formula  space group  functional  calculated least direct gap [eV]  density [g/cm³]  energy above competing phases [meV/atom]
MgHfF₆  P312, no. 149  r2SCAN0  11.48  5.08  24